4H-SiC, Nᵢ, 4H phase, in the -1 charge state
functional: r²SCAN
on-site force constant of N (softest direction): 6.6 eV/Å²
on-site force constant of N (intermediate direction): 22.7 eV/Å²
on-site force constant of N (stiffest direction): 60.4 eV/Å²